Relaxed structures from a DFT study of Cd on Ga's site at the perfect basal screw dislocation in GaN (P63mc)

They can include metastable forms and reference structures, such as a clean host or a free molecule. Learned potentials proposed many of the starting structures, and made any amorphous part.

The defect in the perfect supercell (CdGa287N288, charge +1, net moment 2 μB), relaxed in r2SCAN:
576
Lattice="16.5425 -15.5511 0 16.5425 15.5511 0 0 0 12.7345" pbc="T T T"
N 18.379 -13.387 0
Ga 14.705 -12.959 0.002
N 14.705 -11.006 0
N 20.239 -10.972 -0.001
Ga 12.865 -10.37 0
Ga 18.38 -10.376 0
N 12.865 -8.417 0
N 18.38 -8.415 0
N 23.894 -8.417 0
Ga 9.191 -7.782 0
Ga 14.701 -7.771 0
Ga 20.218 -7.778 0
N 9.192 -5.829 -0.001
N 14.703 -5.821 0
N 20.219 -5.824 0
N 25.733 -5.828 0
Ga 7.354 -5.194 -0.001
Ga 12.866 -5.186 -0.001
Ga 18.381 -5.187 0
Ga 23.895 -5.187 0
N 7.353 -3.239 -0.001
N 12.866 -3.234 -0.001
N 18.381 -3.234 0
N 23.894 -3.234 0
N 29.404 -3.239 0.001
Ga 9.193 -2.6 -0.001
Ga 14.705 -2.597 0
Ga 20.218 -2.596 0
Ga 25.731 -2.598 0.001
N 9.198 -0.646 -0.001
N 14.705 -0.644 0
N 20.219 -0.644 0
N 25.73 -0.645 0.001
N 31.243 -0.648 0.003
Cd 1.844 0.012 0.008
Ga 12.869 -0.006 -0.001
Ga 18.381 -0.006 0
Ga 23.892 -0.006 0
Ga 29.401 -0.005 0.003
N 7.353 1.946 -0.001
N 12.866 1.947 0
N 18.381 1.947 0
N 23.895 1.947 0
N 29.409 1.947 0.001
Ga 9.192 2.587 -0.001
Ga 14.705 2.585 0
Ga 20.219 2.584 0
Ga 25.732 2.586 0.001
N 9.19 4.539 0
N 14.704 4.537 0
N 20.219 4.536 0
N 25.734 4.538 0
Ga 7.353 5.181 -0.001
Ga 12.865 5.174 0
Ga 18.381 5.173 0
Ga 23.895 5.175 0
N 12.863 7.126 0
N 18.381 7.126 0
N 23.897 7.127 0
Ga 9.19 7.77 0
Ga 14.701 7.758 0.001
Ga 20.219 7.763 0
N 14.698 9.709 0.001
N 20.22 9.718 -0.001
Ga 12.863 10.357 0.001
Ga 18.381 10.356 0.001
N 18.381 12.323 0.001
Ga 14.701 12.944 0.003
N 15.62 -13.601 1.596
Ga 17.452 -12.921 1.603
N 11.947 -11.01 1.592
N 17.45 -10.971 1.609
Ga 15.615 -10.355 1.595
Ga 21.144 -10.356 1.596
N 10.11 -8.42 1.592
N 15.618 -8.406 1.592
N 21.14 -8.406 1.596
Ga 11.947 -7.779 1.592
Ga 17.462 -7.777 1.591
Ga 22.978 -7.775 1.593
N 6.439 -5.836 1.591
N 11.948 -5.827 1.592
N 17.461 -5.824 1.592
N 22.977 -5.823 1.592
Ga 10.11 -5.19 1.591
Ga 15.624 -5.186 1.592
Ga 21.138 -5.186 1.591
Ga 26.65 -5.191 1.592
N 4.605 -3.261 1.605
N 10.11 -3.237 1.591
N 15.624 -3.234 1.592
N 21.138 -3.234 1.592
N 26.649 -3.237 1.593
Ga 6.439 -2.603 1.594
Ga 11.949 -2.597 1.591
Ga 17.462 -2.596 1.592
Ga 22.975 -2.597 1.592
Ga 28.486 -2.6 1.594
N 6.465 -0.649 1.604
N 11.95 -0.644 1.591
N 17.462 -0.643 1.592
N 22.975 -0.644 1.592
N 28.484 -0.646 1.594
Ga 4.627 -0.003 1.603
Ga 10.114 -0.005 1.592
Ga 15.624 -0.006 1.591
Ga 21.137 -0.006 1.592
Ga 26.646 -0.005 1.592
Ga 32.133 -0.003 1.617
N 4.598 1.949 1.59
N 10.109 1.947 1.592
N 15.623 1.947 1.592
N 21.138 1.947 1.592
N 26.651 1.947 1.592
Ga 6.438 2.59 1.592
Ga 11.948 2.585 1.592
Ga 17.462 2.584 1.592
Ga 22.975 2.585 1.592
Ga 28.488 2.589 1.593
N 6.436 4.542 1.593
N 11.946 4.537 1.592
N 17.461 4.536 1.592
N 22.977 4.537 1.592
Ga 10.109 5.178 1.591
Ga 15.623 5.173 1.592
Ga 21.138 5.173 1.591
Ga 26.651 5.178 1.592
N 10.108 7.131 1.592
N 15.623 7.127 1.593
N 21.139 7.127 1.591
Ga 11.946 7.767 1.592
Ga 17.462 7.762 1.592
Ga 22.979 7.763 1.592
N 11.945 9.72 1.593
N 17.46 9.718 1.592
Ga 15.614 10.342 1.592
Ga 21.142 10.342 1.597
N 15.604 12.289 1.594
Ga 17.443 12.919 1.619
N 0.809 -0.728 1.769
N 18.378 -13.601 3.185
Ga 14.699 -12.96 3.187
N 14.7 -11.008 3.186
N 20.218 -11.006 3.182
Ga 12.863 -10.37 3.185
Ga 18.382 -10.354 3.19
N 12.865 -8.418 3.184
N 18.383 -8.406 3.187
N 23.895 -8.418 3.184
Ga 9.191 -7.783 3.184
Ga 14.703 -7.774 3.186
Ga 20.22 -7.771 3.186
N 9.192 -5.829 3.184
N 14.704 -5.823 3.185
N 20.219 -5.82 3.185
N 25.732 -5.828 3.184
Ga 7.355 -5.194 3.184
Ga 12.866 -5.188 3.183
Ga 18.38 -5.186 3.183
Ga 23.894 -5.188 3.184
N 7.357 -3.24 3.185
N 12.867 -3.235 3.183
N 18.381 -3.233 3.184
N 23.894 -3.235 3.184
N 29.402 -3.241 3.186
Ga 3.677 -2.606 3.183
Ga 9.194 -2.6 3.184
Ga 14.705 -2.596 3.183
Ga 20.218 -2.597 3.184
Ga 25.731 -2.598 3.185
N 3.676 -0.648 3.181
N 9.201 -0.646 3.186
N 14.705 -0.644 3.183
N 20.219 -0.644 3.184
N 25.73 -0.645 3.185
N 31.212 -0.649 3.206
Ga 1.835 -0.002 3.211
Ga 7.368 -0.002 3.194
Ga 12.869 -0.006 3.183
Ga 18.381 -0.006 3.183
Ga 23.892 -0.006 3.184
Ga 29.386 -0.003 3.192
N 7.355 1.949 3.185
N 12.866 1.947 3.184
N 18.381 1.947 3.184
N 23.895 1.947 3.184
N 29.403 1.949 3.186
Ga 3.675 2.592 3.18
Ga 9.194 2.589 3.184
Ga 14.705 2.585 3.184
Ga 20.219 2.584 3.184
Ga 25.732 2.587 3.184
N 9.191 4.54 3.184
N 14.704 4.537 3.184
N 20.219 4.537 3.184
N 25.734 4.539 3.184
Ga 7.354 5.181 3.184
Ga 12.866 5.175 3.183
Ga 18.38 5.173 3.183
Ga 23.895 5.176 3.184
N 12.864 7.128 3.184
N 18.38 7.126 3.184
N 23.896 7.128 3.185
Ga 9.19 7.77 3.184
Ga 14.703 7.762 3.186
Ga 20.22 7.758 3.186
N 14.7 9.714 3.188
N 20.221 9.709 3.187
Ga 18.384 10.342 3.189
Ga 12.863 10.357 3.185
N 18.388 12.289 3.197
Ga 14.697 12.948 3.187
N 15.623 -13.605 4.777
Ga 17.459 -12.958 4.777
N 11.946 -11.011 4.777
N 17.461 -11.007 4.777
Ga 15.622 -10.368 4.776
Ga 21.138 -10.368 4.775
N 10.11 -8.42 4.776
N 15.623 -8.416 4.776
N 21.138 -8.416 4.776
Ga 11.947 -7.78 4.776
Ga 17.461 -7.773 4.777
Ga 22.976 -7.779 4.776
N 6.435 -5.831 4.775
N 11.948 -5.827 4.775
N 17.461 -5.822 4.776
N 22.975 -5.826 4.776
Ga 10.111 -5.191 4.775
Ga 15.623 -5.185 4.776
Ga 21.138 -5.185 4.776
Ga 26.65 -5.191 4.776
N 4.598 -3.24 4.776
N 10.112 -3.237 4.776
N 15.624 -3.233 4.775
N 21.138 -3.233 4.776
N 26.649 -3.237 4.777
Ga 6.436 -2.601 4.775
Ga 11.95 -2.598 4.775
Ga 17.462 -2.596 4.775
Ga 22.975 -2.597 4.776
Ga 28.485 -2.6 4.778
N 0.913 -0.65 4.802
N 6.437 -0.646 4.775
N 11.951 -0.645 4.776
N 17.462 -0.643 4.775
N 22.975 -0.644 4.776
N 28.478 -0.647 4.783
Ga 4.6 -0.005 4.774
Ga 10.116 -0.005 4.777
Ga 15.625 -0.006 4.775
Ga 21.136 -0.006 4.775
Ga 26.642 -0.005 4.778
Ga 32.16 -0.007 4.779
N 4.595 1.948 4.773
N 10.111 1.947 4.776
N 15.624 1.947 4.775
N 21.138 1.947 4.775
N 26.649 1.947 4.777
Ga 6.434 2.59 4.775
Ga 11.949 2.587 4.776
Ga 17.462 2.584 4.775
Ga 22.975 2.585 4.776
Ga 28.486 2.589 4.778
N 6.433 4.541 4.775
N 11.947 4.538 4.776
N 17.461 4.536 4.776
N 22.977 4.537 4.776
Ga 10.11 5.179 4.776
Ga 15.623 5.173 4.776
Ga 21.138 5.173 4.776
Ga 26.65 5.179 4.776
N 10.109 7.131 4.776
N 15.622 7.126 4.777
N 21.14 7.125 4.777
Ga 11.947 7.768 4.776
Ga 17.46 7.761 4.777
Ga 22.977 7.766 4.776
N 11.945 9.721 4.777
N 17.459 9.714 4.779
Ga 15.622 10.355 4.776
Ga 21.14 10.356 4.776
N 15.623 12.311 4.776
Ga 17.462 12.946 4.778
N 18.383 -13.6 6.368
Ga 14.703 -12.963 6.368
N 14.704 -11.011 6.368
N 20.219 -11.009 6.367
Ga 12.866 -10.371 6.367
Ga 18.381 -10.367 6.367
N 12.867 -8.419 6.367
N 18.381 -8.415 6.367
N 23.895 -8.419 6.367
Ga 9.191 -7.782 6.367
Ga 14.704 -7.778 6.367
Ga 20.219 -7.777 6.367
N 9.191 -5.829 6.367
N 14.705 -5.826 6.367
N 20.219 -5.824 6.367
N 25.732 -5.828 6.368
Ga 7.354 -5.192 6.366
Ga 12.867 -5.189 6.367
Ga 18.381 -5.185 6.367
Ga 23.894 -5.189 6.367
N 7.355 -3.238 6.366
N 12.868 -3.236 6.367
N 18.381 -3.233 6.367
N 23.893 -3.236 6.368
N 29.407 -3.238 6.369
Ga 3.678 -2.602 6.366
Ga 9.193 -2.599 6.366
Ga 14.706 -2.596 6.367
Ga 20.219 -2.595 6.367
Ga 25.73 -2.599 6.368
N 3.68 -0.646 6.366
N 9.193 -0.645 6.366
N 14.707 -0.644 6.367
N 20.219 -0.643 6.367
N 25.727 -0.646 6.369
N 31.24 -0.647 6.37
Ga 1.848 0.001 6.367
Ga 7.356 -0.005 6.365
Ga 12.871 -0.005 6.366
Ga 18.381 -0.006 6.367
Ga 23.89 -0.005 6.368
Ga 29.402 -0.005 6.369
N 7.352 1.948 6.366
N 12.867 1.947 6.367
N 18.381 1.947 6.367
N 23.894 1.947 6.368
N 29.407 1.947 6.368
Ga 3.678 2.591 6.367
Ga 9.191 2.588 6.367
Ga 14.706 2.585 6.367
Ga 20.219 2.583 6.367
Ga 25.73 2.587 6.368
N 9.19 4.54 6.367
N 14.704 4.537 6.367
N 20.219 4.536 6.367
N 25.732 4.539 6.367
Ga 7.353 5.18 6.367
Ga 12.867 5.177 6.367
Ga 18.381 5.173 6.367
Ga 23.894 5.177 6.367
N 12.866 7.13 6.368
N 18.382 7.125 6.367
N 23.896 7.129 6.367
Ga 9.19 7.77 6.368
Ga 14.704 7.766 6.368
Ga 20.22 7.764 6.367
N 14.703 9.72 6.368
N 20.22 9.718 6.367
Ga 12.865 10.358 6.368
Ga 18.381 10.353 6.367
N 18.383 12.307 6.367
Ga 14.703 12.949 6.369
N 0.915 -0.651 7.937
N 15.623 -13.604 7.96
Ga 17.46 -12.957 7.958
N 11.946 -11.011 7.958
N 17.461 -11.007 7.957
Ga 15.622 -10.368 7.959
Ga 21.138 -10.368 7.958
N 10.11 -8.42 7.958
N 15.623 -8.416 7.959
N 21.138 -8.416 7.958
Ga 11.947 -7.78 7.959
Ga 17.461 -7.773 7.957
Ga 22.976 -7.779 7.959
N 6.435 -5.831 7.958
N 11.948 -5.827 7.958
N 17.461 -5.822 7.958
N 22.975 -5.826 7.959
Ga 10.111 -5.191 7.958
Ga 15.623 -5.185 7.958
Ga 21.138 -5.185 7.958
Ga 26.65 -5.191 7.959
N 4.599 -3.24 7.956
N 10.112 -3.237 7.957
N 15.624 -3.233 7.959
N 21.137 -3.233 7.959
N 26.649 -3.237 7.96
Ga 6.437 -2.601 7.957
Ga 11.95 -2.598 7.958
Ga 17.462 -2.596 7.959
Ga 22.975 -2.597 7.96
Ga 28.486 -2.601 7.959
N 6.438 -0.646 7.956
N 11.952 -0.645 7.957
N 17.462 -0.643 7.959
N 22.975 -0.644 7.96
N 28.481 -0.647 7.957
Ga 4.603 -0.005 7.955
Ga 10.117 -0.004 7.954
Ga 15.625 -0.005 7.959
Ga 21.136 -0.006 7.96
Ga 26.643 -0.005 7.959
Ga 32.161 -0.006 7.958
N 4.595 1.948 7.959
N 10.111 1.948 7.957
N 15.624 1.947 7.959
N 21.138 1.947 7.96
N 26.65 1.947 7.959
Ga 6.434 2.59 7.958
Ga 11.949 2.587 7.958
Ga 17.462 2.584 7.959
Ga 22.975 2.585 7.96
Ga 28.487 2.589 7.959
N 6.433 4.541 7.958
N 11.947 4.539 7.958
N 17.461 4.537 7.959
N 22.977 4.537 7.959
Ga 10.11 5.179 7.958
Ga 15.623 5.173 7.958
Ga 21.138 5.173 7.958
Ga 26.651 5.179 7.959
N 10.109 7.131 7.959
N 15.622 7.126 7.958
N 21.14 7.125 7.957
Ga 11.947 7.768 7.959
Ga 17.461 7.76 7.958
Ga 22.977 7.766 7.959
N 11.946 9.721 7.959
N 17.459 9.714 7.956
Ga 15.623 10.355 7.959
Ga 21.14 10.355 7.957
N 15.623 12.311 7.961
Ga 17.462 12.945 7.957
Ga 14.7 -12.959 9.55
N 14.701 -11.008 9.549
Ga 12.863 -10.37 9.55
Ga 18.382 -10.354 9.543
N 18.383 -8.405 9.547
Ga 14.703 -7.774 9.549
Ga 20.22 -7.771 9.548
N 9.193 -5.83 9.55
N 14.704 -5.823 9.549
N 20.219 -5.82 9.55
Ga 7.355 -5.194 9.549
N 7.358 -3.241 9.546
Ga 3.68 -2.607 9.549
Ga 9.195 -2.6 9.549
N 3.68 -0.648 9.549
N 9.203 -0.646 9.545
N 31.22 -0.649 9.536
Ga 1.844 0.001 9.521
Ga 7.371 -0.002 9.536
Ga 12.869 -0.006 9.55
Ga 29.388 -0.002 9.549
N 7.356 1.949 9.547
Ga 9.194 2.589 9.549
N 9.192 4.54 9.55
Ga 7.355 5.181 9.549
N 23.896 7.128 9.55
Ga 14.703 7.762 9.55
Ga 20.221 7.757 9.549
N 14.701 9.715 9.548
N 20.222 9.708 9.546
Ga 18.385 10.341 9.545
N 18.39 12.289 9.538
N 18.38 -13.6 9.55
N 20.218 -11.005 9.551
N 12.866 -8.418 9.55
N 23.895 -8.418 9.55
Ga 9.191 -7.783 9.551
N 25.732 -5.828 9.551
Ga 12.866 -5.187 9.55
Ga 18.38 -5.186 9.551
Ga 23.894 -5.188 9.55
N 12.867 -3.235 9.55
N 18.38 -3.233 9.551
N 23.894 -3.235 9.551
N 29.404 -3.24 9.551
Ga 14.705 -2.596 9.551
Ga 20.218 -2.596 9.551
Ga 25.731 -2.598 9.552
N 14.706 -0.644 9.55
N 20.218 -0.644 9.551
N 25.731 -0.645 9.552
Ga 18.381 -0.006 9.551
Ga 23.892 -0.005 9.552
N 12.866 1.947 9.55
N 18.381 1.947 9.551
N 23.895 1.947 9.551
N 29.405 1.948 9.551
Ga 3.677 2.593 9.553
Ga 14.705 2.585 9.551
Ga 20.219 2.585 9.551
Ga 25.732 2.587 9.552
N 14.704 4.537 9.551
N 20.219 4.537 9.551
N 25.734 4.539 9.551
Ga 12.866 5.175 9.551
Ga 18.38 5.173 9.551
Ga 23.895 5.176 9.55
N 12.864 7.128 9.551
N 18.38 7.126 9.551
Ga 9.191 7.77 9.551
Ga 12.863 10.357 9.551
Ga 14.698 12.947 9.551
N 0.814 -0.73 10.962
N 15.622 -13.601 11.142
Ga 17.454 -12.919 11.132
N 11.947 -11.011 11.143
N 17.451 -10.971 11.125
Ga 15.615 -10.354 11.14
Ga 21.145 -10.355 11.137
N 10.11 -8.42 11.142
N 15.618 -8.406 11.143
N 21.14 -8.406 11.139
Ga 11.947 -7.78 11.143
Ga 17.462 -7.777 11.144
Ga 22.978 -7.775 11.142
N 6.439 -5.836 11.141
N 11.948 -5.827 11.142
N 17.461 -5.824 11.142
N 22.977 -5.823 11.143
Ga 10.11 -5.19 11.142
Ga 15.624 -5.186 11.142
Ga 21.138 -5.186 11.143
Ga 26.65 -5.191 11.143
N 4.607 -3.262 11.127
N 10.111 -3.237 11.142
N 15.624 -3.234 11.142
N 21.138 -3.234 11.143
N 26.65 -3.237 11.143
Ga 6.44 -2.603 11.138
Ga 11.949 -2.597 11.142
Ga 17.462 -2.596 11.143
Ga 22.975 -2.597 11.143
Ga 28.487 -2.6 11.144
N 6.47 -0.649 11.124
N 11.95 -0.644 11.142
N 17.462 -0.643 11.143
N 22.975 -0.644 11.143
N 28.485 -0.646 11.145
Ga 4.634 -0.003 11.126
Ga 10.114 -0.006 11.14
Ga 15.624 -0.006 11.143
Ga 21.137 -0.006 11.143
Ga 26.646 -0.005 11.145
Ga 32.132 0 11.13
N 4.599 1.95 11.142
N 10.11 1.947 11.142
N 15.623 1.947 11.143
N 21.138 1.947 11.143
N 26.652 1.947 11.144
Ga 6.439 2.591 11.14
Ga 11.948 2.585 11.142
Ga 17.462 2.584 11.143
Ga 22.976 2.585 11.143
Ga 28.488 2.589 11.145
N 6.437 4.543 11.14
N 11.947 4.537 11.142
N 17.461 4.536 11.143
N 22.977 4.537 11.143
Ga 10.11 5.178 11.142
Ga 15.623 5.173 11.142
Ga 21.138 5.173 11.143
Ga 26.651 5.178 11.143
N 10.108 7.131 11.143
N 15.623 7.127 11.142
N 21.139 7.127 11.143
Ga 11.946 7.767 11.143
Ga 17.462 7.762 11.143
Ga 22.979 7.762 11.143
N 11.946 9.721 11.143
N 17.461 9.719 11.143
Ga 15.615 10.342 11.144
Ga 21.143 10.342 11.135
N 15.606 12.29 11.143
Ga 17.448 12.911 11.119
Ga 3.71 -2.634 12.732
N 3.886 -0.729 12.727
Ga 7.361 -0.007 12.732
Ga 3.69 2.629 12.732
